vdW-DF2 run on V4Mo (space group R-3m), (0001) face, 17.4 Å film finished: work function φ = 3.53 eV
r²SCAN run on MgW2O6 (space group Pmn2_1), S-on-O substitution (S_O) (site 1 of 4), 1 in 24 finished: energy of substitution = 3.67 eV
GGA-PBEsol run on FeCo3Al2 (space group P4/mmm), Ir-on-Co substitution (Ir_Co) (8-fold site), 1 in 12 finished: net spin magnetization integrated over the cell = 20.45 μB, largest local magnetic moment (spin contribution) = 2.820 μB
HSE run on AgBO2 (space group C2/c), (001) face, 11.4 Å film finished: calculated min. direct gap = 3.462 eV
HSE run on Na5HCl4 (space group I4/mmm), (100) face, 7.8 Å film finished: ionization potential (IP) = 5.93 eV
HSE run on Cd3Hg3S5Se (space group P1), Ga-on-Hg substitution (Ga_Hg) (site 1 of 3), 1 in 9 (remark: doubtful: it includes the strain energy of another functional's geometry) finished: energy of substitution = -0.52 eV
HSE run on B2NP (space group P-4m2), neutral B-on-P antisite, 64-atom cell, from the pure elements finished: E_form = 1.22 eV
r2SCAN+rVV10 run on MnAu3Cu4 (space group Pmma), Zn substituting for Mn, 1 in 4 finished: N(E) within ~0.4 eV of EF = 0.319 states/eV per atom, spin polarization around the Fermi energy = -10.64 %, net spin magnetization integrated over the cell = 12.9 μB, largest local magnetic moment (spin contribution) = 4.218 μB
r2SCAN+SOC run on Zr4Zn3Al (space group P4/mmm), neutral antisite Al on the Zn sublattice (Al_Zn) (site 1 of 2), 32-atom cell, from the pure elements (remark: doubtful: it includes the strain energy of another functional's geometry) finished: E_form = -0.33 eV
LDA run on Cd4HgSeTe4 (space group Cm), (010) face, 4.5 Å film finished: E_vac − E_CBM = 3.55 eV
N12 run on Co3AsO8 (space group R-3m) finished: N(E) within ~0.4 eV of EF = 0.713 states/eV per atom, spin polarization around the Fermi energy = -50.56 %, largest local magnetic moment (spin contribution) = 0.449 μB
HSE run on Ti4MoBi (space group C2/m), (010) face, 6.8 Å film finished: N(E) within ~0.2 eV of EF = 0.721 states/eV per atom
DSH run on MgCdZn2Te4 (space group I-4), neutral antisite Cd on the Zn sublattice (Cd_Zn) (site 1 of 2), 40-atom cell finished: calculated maximum bandgap in the neighbourhood of the Fermi energy = 2.713 eV, calculated E_gap (HOMO-LUMO) = 2.713 eV
PET-OMAD-S (machine-learned potential) run on LaY3Te4 (space group Cmmm), neutral Te vacancy (next to 1 La and 5 Y), 48-atom cell, from the pure elements finished: E_form = 3.17 eV
GGA-PBEsol run on LiAlP2S6, isolated sheet finished: E_vac − E_CBM = 3.69 eV
r2SCAN+rVV10 run on Mn5FeCo6 (space group Cmmm), neutral Co vacancy (V_Co) (next to 2 Fe and 6 Mn), 36-atom cell, from the pure elements (remark: doubtful: it includes the strain energy of another functional's geometry) finished: E_form = 2.71 eV